Calculated properties

gaseous C2H2, 10 Pa in N2 carrier gas at 100 Pa by unimolecular rate theory on PBE0-D3(BJ) (remark: the same calculation in ωB97M-V missed its lab check on main-group rates; faster routes may be missing) → log10 of an upper bound on the total one-step unimolecular decomposition rate in s⁻¹ (100 °C) -63.4, log10 of an upper bound on the total one-step unimolecular decomposition rate in s⁻¹ (200 °C) -47.3, log10 of an upper bound on the total one-step unimolecular decomposition rate in s⁻¹ (300 °C) -36.9, log10 of an upper bound on the total one-step unimolecular decomposition rate in s⁻¹ (400 °C) -29.5
gaseous CH3C(CH2)CCH, 10 Pa in N2 carrier gas at 100 Pa by unimolecular rate theory on ωB97M(2)//PBE0-D3(BJ) (remark: the same calculation in ωB97M-V missed its lab check on main-group rates; faster routes may be missing) → log10 of an upper bound on the total one-step unimolecular decomposition rate in s⁻¹ (100 °C) -36.0, log10 of an upper bound on the total one-step unimolecular decomposition rate in s⁻¹ (200 °C) -24.4, log10 of an upper bound on the total one-step unimolecular decomposition rate in s⁻¹ (300 °C) -16.8, log10 of an upper bound on the total one-step unimolecular decomposition rate in s⁻¹ (400 °C) -11.5, temperature at which an upper bound on the total one-step unimolecular decomposition rate reaches 0.01 s⁻¹ 710 °C
gaseous CH3NCH2, 10 Pa in 100 Pa of N2 by unimolecular rate theory on CCSD(T)//PBE0-D3(BJ) (remark: the same calculation in ωB97M-V missed its lab check on main-group rates; faster routes may be missing) → log10 of an upper bound on the total one-step unimolecular decomposition rate in s⁻¹ (100 °C) -24.9, log10 of an upper bound on the total one-step unimolecular decomposition rate in s⁻¹ (200 °C) -16.4, log10 of an upper bound on the total one-step unimolecular decomposition rate in s⁻¹ (300 °C) -10.9, log10 of an upper bound on the total one-step unimolecular decomposition rate in s⁻¹ (400 °C) -7.2, temperature at which an upper bound on the total one-step unimolecular decomposition rate reaches 0.01 s⁻¹ 620 °C
gaseous MoOCl3, 10 Pa in N2 carrier gas at 100 Pa by unimolecular rate theory on r2SCAN-D4//PBE0-D3(BJ) (remark: the same calculation in ωB97M-V missed its lab check on main-group rates; faster routes may be missing) → log10 of an upper bound on the total one-step unimolecular decomposition rate in s⁻¹ (100 °C) -32.3, log10 of an upper bound on the total one-step unimolecular decomposition rate in s⁻¹ (200 °C) -22.2, log10 of an upper bound on the total one-step unimolecular decomposition rate in s⁻¹ (300 °C) -15.8, log10 of an upper bound on the total one-step unimolecular decomposition rate in s⁻¹ (400 °C) -11.4
gaseous WO3, 10 Pa in N2 carrier gas at 100 Pa by unimolecular rate theory on r2SCAN-D4//PBE0-D3(BJ) (remark: the same calculation in ωB97M-V missed its lab check on main-group rates; the fastest channel needs a change of spin, so may be far slower) → log10 of an upper bound on the total one-step unimolecular decomposition rate in s⁻¹ (100 °C) -71.1, log10 of an upper bound on the total one-step unimolecular decomposition rate in s⁻¹ (200 °C) -53.3, log10 of an upper bound on the total one-step unimolecular decomposition rate in s⁻¹ (300 °C) -41.7, log10 of an upper bound on the total one-step unimolecular decomposition rate in s⁻¹ (400 °C) -33.7
gaseous Cu(acac)2, 10 Pa in 100 Pa of N2, acac: acetylacetonate by unimolecular rate theory on ωB97M-V//PBE0-D3(BJ) (remark: this method missed its lab check on main-group rates) → log10 of an upper bound on the total one-step unimolecular decomposition rate in s⁻¹ (100 °C) -18.4, log10 of an upper bound on the total one-step unimolecular decomposition rate in s⁻¹ (200 °C) -11.2, log10 of an upper bound on the total one-step unimolecular decomposition rate in s⁻¹ (300 °C) -6.0, log10 of an upper bound on the total one-step unimolecular decomposition rate in s⁻¹ (400 °C) -2.1, temperature at which an upper bound on the total one-step unimolecular decomposition rate reaches 0.01 s⁻¹ 405 °C
gaseous SiH3OCH(CH2N(CH3)2)(CH3), 10 Pa in 100 Pa of N2 by unimolecular rate theory on ωB97M-V//PBE0-D3(BJ) (remark: this method missed its lab check on main-group rates; faster routes may be missing) → log10 of an upper bound on the total one-step unimolecular decomposition rate in s⁻¹ (100 °C) -22.9, log10 of an upper bound on the total one-step unimolecular decomposition rate in s⁻¹ (200 °C) -14.8, log10 of an upper bound on the total one-step unimolecular decomposition rate in s⁻¹ (300 °C) -8.6, log10 of an upper bound on the total one-step unimolecular decomposition rate in s⁻¹ (400 °C) -4.1, temperature at which an upper bound on the total one-step unimolecular decomposition rate reaches 0.01 s⁻¹ 460 °C
gaseous Ni(CH2CHCH2)2, 10 Pa in 100 Pa of N2 by unimolecular rate theory on PBE0-D3(BJ) (remark: the same calculation in ωB97M-V missed its lab check on main-group rates; the fastest channel needs a change of spin, so may be far slower) → log10 of an upper bound on the total one-step unimolecular decomposition rate in s⁻¹ (100 °C) -18.7, log10 of an upper bound on the total one-step unimolecular decomposition rate in s⁻¹ (200 °C) -11.0, log10 of an upper bound on the total one-step unimolecular decomposition rate in s⁻¹ (300 °C) -6.0, log10 of an upper bound on the total one-step unimolecular decomposition rate in s⁻¹ (400 °C) -2.5, temperature at which an upper bound on the total one-step unimolecular decomposition rate reaches 0.01 s⁻¹ 415 °C
gaseous N2O, 10 Pa in 100 Pa of N2 by unimolecular rate theory on ωB97M-V//PBE0-D3(BJ) (remark: this method missed its lab check on main-group rates; the fastest channel needs a change of spin, so may be far slower) → log10 of an upper bound on the total one-step unimolecular decomposition rate in s⁻¹ (100 °C) -12.9, log10 of an upper bound on the total one-step unimolecular decomposition rate in s⁻¹ (200 °C) -8.2, log10 of an upper bound on the total one-step unimolecular decomposition rate in s⁻¹ (300 °C) -5.3, log10 of an upper bound on the total one-step unimolecular decomposition rate in s⁻¹ (400 °C) -3.2, temperature at which an upper bound on the total one-step unimolecular decomposition rate reaches 0.01 s⁻¹ 475 °C
gaseous CH3OH, 10 Pa in N2 carrier gas at 100 Pa by unimolecular rate theory on r2SCAN-D4//PBE0-D3(BJ) (remark: the same calculation in ωB97M-V missed its lab check on main-group rates) → log10 of an upper bound on the total one-step unimolecular decomposition rate in s⁻¹ (100 °C) -34.8, log10 of an upper bound on the total one-step unimolecular decomposition rate in s⁻¹ (200 °C) -24.5, log10 of an upper bound on the total one-step unimolecular decomposition rate in s⁻¹ (300 °C) -17.9, log10 of an upper bound on the total one-step unimolecular decomposition rate in s⁻¹ (400 °C) -13.2
gaseous iPr-dad, 10 Pa in 100 Pa of N2, iPr-dad: 1,4-diisopropyl-1,4-diazabutadiene by unimolecular rate theory on PBE0-D3(BJ) (remark: the same calculation in ωB97M-V missed its lab check on main-group rates; faster routes may be missing) → log10 of an upper bound on the total one-step unimolecular decomposition rate in s⁻¹ (100 °C) -18.8, log10 of an upper bound on the total one-step unimolecular decomposition rate in s⁻¹ (200 °C) -10.7, log10 of an upper bound on the total one-step unimolecular decomposition rate in s⁻¹ (300 °C) -5.3, log10 of an upper bound on the total one-step unimolecular decomposition rate in s⁻¹ (400 °C) -1.6, temperature at which an upper bound on the total one-step unimolecular decomposition rate reaches 0.01 s⁻¹ 385 °C
gaseous CoF2, 10 Pa in N2 carrier gas at 100 Pa by unimolecular rate theory on CCSD(T)//PBE0-D3(BJ) (remark: the same calculation in ωB97M-V missed its lab check on main-group rates; the program warned about an electronic state; a large T1 diagnostic) → log10 of an upper bound on the total one-step unimolecular decomposition rate in s⁻¹ (100 °C) -62.6, log10 of an upper bound on the total one-step unimolecular decomposition rate in s⁻¹ (200 °C) -47.0, log10 of an upper bound on the total one-step unimolecular decomposition rate in s⁻¹ (300 °C) -37.0, log10 of an upper bound on the total one-step unimolecular decomposition rate in s⁻¹ (400 °C) -29.9